Computed values

At the LAK level, HfIn₂SiO₇ [Cm] (remark: doubtful: it includes the strain energy of another functional's geometry) shows a ΔH_f of -2.77 eV atom⁻¹.
At the DFT (PBE) level, Sn₂CoSi [Cmce] shows a ΔH_f of -0.04 eV atom⁻¹.
At the SevenNet-l3i5 (machine-learned potential) level, Ta₂O₅ [Cmmm] shows a ΔH_f of -2.84 eV atom⁻¹. Experiment gives Ta2O5 (phase not stated) a formation enthalpy of -2100 kJ/mol (298 K).
According to DFT (PBEsol), ScPb2NbO6 [Pmm2] has a ΔH_f of -2.38 eV atom⁻¹.
At the DFT (PBE) level, Tm6RhCo [Pmc21] shows a ΔH_f of -0.37 eV atom⁻¹.
According to PBE+U, LiTm4MnO8 [Cmmm] has a ΔH_f of -3.31 eV atom⁻¹.
At the DFT (PBEsol) level, MgZn7O8 [Amm2] shows a ΔH_f of -1.61 eV atom⁻¹.
According to SevenNet-0 (machine-learned potential), Al₂GaInN₄ [P3m1] has a ΔH_f of -0.76 eV atom⁻¹.
According to PW91, Fe₃NiO₆ [R3] (remark: doubtful: it includes the strain energy of another functional's geometry) has a ΔH_f of -1.09 eV atom⁻¹.
According to MACE-MPA-0 (machine-learned potential), SnSi₂GeS₈ [P2] (remark: doubtful: it relaxed to a cell whose proportions differ from the given one's by over 8%) has a ΔH_f of -0.49 eV atom⁻¹.
At the SCAN level, SiC [P6₃/mmc] (remark: doubtful: it includes the strain energy of another functional's geometry) shows a ΔH_f of 0.55 eV atom⁻¹. Measurements on SiC (β, cubic, F-43m) find a formation enthalpy of -65.3 kJ/mol (298 K).
At the DFT (PBEsol) level, delafossite InCuO₂ shows a ΔH_f of -1.16 eV atom⁻¹.
According to DFT (r2SCAN), Tl₁₂NFBr₈ [P4/m] (remark: doubtful: it includes the strain energy of another functional's geometry) has a ΔH_f of -0.85 eV atom⁻¹.
According to PET-OMat-S (machine-learned potential), In₂Pd₃ [R3̄m] has a ΔH_f of -0.37 eV atom⁻¹.
According to MACE-MPA-0 (machine-learned potential), HfNbO4 [P4/mmm] has a ΔH_f of -3.04 eV atom⁻¹.
According to PBE+U, FeCa₃Ge₂O₈ [C2/c] has a ΔH_f of -2.64 eV atom⁻¹.